When one Mo adatom at the A step of Zn(0001), the step with a square microfacet is calculated with GGA-PBEsol (remark: the same calculation in r2SCAN+rVV10 missed its lab check on barriers; the adatom is metastable, as it's lower once it enters or rearranges the surface; the adatom is partly embedded, or the surface buckles under it; probably depends on the cell's size; functionals disagree on its spin), the hopping barrier along the step's foot is 0.942 eV.
We ran RPBE on a single W adatom at a close-packed step of Pd(100) (remark: the same calculation in r2SCAN+rVV10 missed its lab check on barriers; the adatom is metastable, as it's lower once it enters or rearranges the surface; the program warned about an electronic state; the slab's magnetism may be an artefact) and found that its hopping barrier along the step's foot is 1.185 eV.
When one W adatom at the A step of Zr(0001), the step with a square microfacet is calculated with GGA-PBEsol (remark: the same calculation in r2SCAN+rVV10 missed its lab check on barriers; the adatom is metastable, as it's lower once it enters or rearranges the surface; it may sink or react before it hops), the hopping barrier along the step's foot is 0.822 eV.